Computed values

Formula	System	Method	Remark	Quadrupole coupling C_Q of ¹⁷O [MHz]	Field-gradient asymmetry η
amorphous InGaZnO4	O atom (bonded to 1 In, 2 Ga and 1 Zn; 3.82 Å from the defect) at interstitial H (charge -1; as H on metal; nearest metals Zn at 1.7 Å, Ga at 1.9 Å, In at 3.0 Å, In at 3.3 Å and Zn at 3.4 Å)	DFT-r2SCAN	such values missed their lab check; a learned potential made the glass; usually not the lowest form at this charge	-2.36	0.37